Fe6Ti4O15 in P-1 by HSE06, on the structure from r²SCAN+U → electronic permittivity 6.03
orthorhombic Nd2TiO5 by r²SCANh → electronic permittivity 3.97, lowest optical vibration at Γ 65 cm⁻¹, highest vibration at Γ, with the longitudinal shift 885 cm⁻¹
K4LiNb5O15 in Pm by r²SCANh → electronic permittivity 4.48, lowest optical vibration at Γ -53 cm⁻¹, highest vibration at Γ, with the longitudinal shift 932 cm⁻¹
Ca3MoO6 in P21/c by HSE06 → electronic permittivity 4.06, lowest optical vibration at Γ 79 cm⁻¹, highest vibration at Γ, with the longitudinal shift 804 cm⁻¹
V2SiO4 in Fd-3m by HSE06, on the structure from r²SCAN+U → electronic permittivity 4.35
stannite-type Ag2ZnSnS4 by r²SCAN → electronic permittivity 6.93
VSbO5 in Cc by r²SCANh → electronic permittivity 4.06, lowest optical vibration at Γ 53 cm⁻¹, highest vibration at Γ, with the longitudinal shift 1105 cm⁻¹, mean frequency of the polar vibrations 185 cm⁻¹
In2SiSe in I-42d by r²SCANh → electronic permittivity 10.28, lowest optical vibration at Γ 51 cm⁻¹, highest vibration at Γ, with the longitudinal shift 369 cm⁻¹
La2Sn2O7 in Fd-3m by HSE06 → electronic permittivity 3.97, lowest optical vibration at Γ 64 cm⁻¹, highest vibration at Γ, with the longitudinal shift 699 cm⁻¹
CuMg2InS4 in Pmn21 by HSEsol → electronic permittivity 4.94, lowest optical vibration at Γ 54 cm⁻¹, highest vibration at Γ, with the longitudinal shift 407 cm⁻¹
NiMnP2O7 in C2 by HSE06, on the structure from r²SCAN+U → electronic permittivity 3.01
ZrGe2O6 in P-31m by r²SCAN → electronic permittivity 4.28, lowest optical vibration at Γ 181 cm⁻¹, highest vibration at Γ, with the longitudinal shift 773 cm⁻¹, mean frequency of the polar vibrations 264 cm⁻¹
K2Sn2O3 in I213 by HSEsol → electronic permittivity 4.49, lowest optical vibration at Γ 81 cm⁻¹, highest vibration at Γ, with the longitudinal shift 726 cm⁻¹
h-BaTiO3 by r²SCANh → electronic permittivity 5.10, lowest optical vibration at Γ -123 cm⁻¹, highest vibration at Γ, with the longitudinal shift 793 cm⁻¹ [experiment: BaTiO3 (P4mm): electronic permittivity = 5.76 (square of refractive index)]
orthorhombic perovskite BiInO3 in Pna2_1 by r²SCANh → electronic permittivity 5.11, lowest optical vibration at Γ 56 cm⁻¹, highest vibration at Γ, with the longitudinal shift 612 cm⁻¹
Zn2TiON2 in P6_3mc by r²SCAN → electronic permittivity 6.11, lowest optical vibration at Γ 92 cm⁻¹, highest vibration at Γ, with the longitudinal shift 782 cm⁻¹, mean frequency of the polar vibrations 411 cm⁻¹
Sr6Nb2O11 in P1 by r²SCANh → electronic permittivity 3.61, lowest optical vibration at Γ 47 cm⁻¹, highest vibration at Γ, with the longitudinal shift 798 cm⁻¹
Bi2Si3O9 in P6_3/m by r²SCAN → electronic permittivity 3.39, lowest optical vibration at Γ 63 cm⁻¹, highest vibration at Γ, with the longitudinal shift 1101 cm⁻¹
Ga2Si2O7 in C2/c by HSE06 → electronic permittivity 2.89, lowest optical vibration at Γ 125 cm⁻¹, highest vibration at Γ, with the longitudinal shift 1167 cm⁻¹
TiV3O9 in Cc by HSE06, on the structure from r²SCAN+U → electronic permittivity 4.65
wurtsalt ZnZrN2 by r²SCAN → electronic permittivity 7.95, lowest optical vibration at Γ 99 cm⁻¹, highest vibration at Γ, with the longitudinal shift 734 cm⁻¹, mean frequency of the polar vibrations 231 cm⁻¹
Cs3VF8 in P63mc by r²SCAN+U → electronic permittivity 2.60, lowest optical vibration at Γ 25 cm⁻¹, highest vibration at Γ, with the longitudinal shift 708 cm⁻¹, mean frequency of the polar vibrations 62 cm⁻¹
scheelite-type SrMoO4 in I41/a by HSE06 → electronic permittivity 3.27, lowest optical vibration at Γ 99 cm⁻¹, highest vibration at Γ, with the longitudinal shift 942 cm⁻¹
Ba3Al2Sb4 in Pnma by HSEsol → electronic permittivity 10.14, lowest optical vibration at Γ 33 cm⁻¹, highest vibration at Γ, with the longitudinal shift 330 cm⁻¹